Simulation summary

Calculations on In2AmTe4 [Cccm, orthorhombic] with r2SCAN+rVV10 yield a heat of formation of -0.8 eV per atom.

Calculations on GeCl4 [P2_1/c, monoclinic] with r2SCAN+rVV10 yield a heat of formation of -1.2 eV per atom.

Calculations on CrRu3P2 [Pmc2_1, orthorhombic] with DFT-r2SCAN yield a heat of formation of -0.5 eV per atom.

With DFT-r2SCAN, we obtain for FeCoIr2 [I4/mmm, tetragonal] a heat of formation of -0.1 eV per atom.

With DFT-r2SCAN, we obtain for K3Ca2TcO6 [C2/m, monoclinic] a heat of formation of -2.2 eV per atom.

Calculations on Zr2Ni3Si5 [Ibam, orthorhombic] with DFT-r2SCAN yield a heat of formation of -0.7 eV per atom.

With DFT-r2SCAN, we obtain for Sc2Fe9Al8 [R-3m, rhombohedral] a heat of formation of -0.3 eV per atom.

Calculations on Pd9Cu2Te [P4/mmm, tetragonal] with DFT-r2SCAN yield a heat of formation of -0.1 eV per atom.